Formula & Symmetry & Case & Method & Result \\
\hline
CrTiN$_{2}$ & No. 166 & - & DFT (PBEsol) & density of states within about 0.4 eV of the Fermi level 0.405 states/eV per atom; spin polarisation near the Fermi level -6.46 %; largest spin moment on one atom 2.191 μB; energy relative to the P-3m1 order -38.39 meV/atom \\
Hf3V2N5 & R-3m & - & DFT (PBE) & density of states within about 0.2 eV of the Fermi level 0.510 states/eV per atom; spin polarisation near the Fermi level 21.38 %; largest spin moment on one atom 0.678 μB \\
ordered Sc$_{0.125}$Ga$_{0.5}$Al$_{0.375}$N & No. 6 & uniaxially strained by -3% along [100], zero transverse strain & r2SCAN meta-GGA & electron effective mass 0.27 electron masses \\
Cr$_{2}$OTeI$_{2}$ & No. 25 & - & rev-vdW-DF2 & volume 25.3 Å³ per atom \\